Simulation summary

An added Bi atom in tungsten nitride (WN) in Pm3̄m (kick-out configuration on an W site) was studied in r2SCAN, where its q_Bader(Bi) equals 1.11 e, its magnetic moment on the Bi atom equals 0 μ_B, its defect relaxation volume equals 19.0 Å³ and its shortest Bi-N interatomic distance equals 2.21 Å.
Within ωB97M-V//ωB97X-D3(BJ), the homogeneous gas reaction in which AlH₂(C₂H₅) and SiH₄ swap ligands to yield AlH₃ and SiH₃CH₂CH₃ (remark: not checked against measurements) is found to have a ΔH of reaction at 298 K of -3.4 kJ/mol, a ΔG_rxn (100 °C, 1 bar) of -2.1 kJ/mol, a ΔG_rxn (200 °C, 1 bar) of -2.0 kJ/mol, a ΔG_rxn (300 °C, 1 bar) of -2.0 kJ/mol and a ΔG_rxn (400 °C, 1 bar) of -2.0 kJ/mol.
Within HSE06 on r2SCAN geometries, an O atom (bonded to 2 In and 2 Zn; to 2 In and 3 Zn without the defect; 2.38 Å from the defect) at interstitial H (charge -1; as a hydroxyl; nearest metals Zn at 2.5 Å, Zn at 2.6 Å, Zn at 2.7 Å, Zn at 2.8 Å and Zn at 2.9 Å) in non-crystalline In-Zn oxide of metal composition In:Zn = 1:2 (remark: such values missed their lab check; a learned potential made the glass; it may ionize in a larger cell; metals trap two of the electrons, and in HSE06 such forms are almost never as stable as charge +1; includes a lasting rearrangement of the glass) is found to have a ¹⁷O quadrupolar coupling constant C_Q of -3.62 MHz.
a Si vacancy near the interface of Si2N2O on Si(001) (3.5 Å into the Si from interface 1, at a site bonded to 4 Si) was studied in r2SCAN (remark: one site in one model; one charge is only metastable; the same calculation in HSE06 missed its lab check), where its (-2/-3) charge transition level above the Si VBM equals 1.14 eV.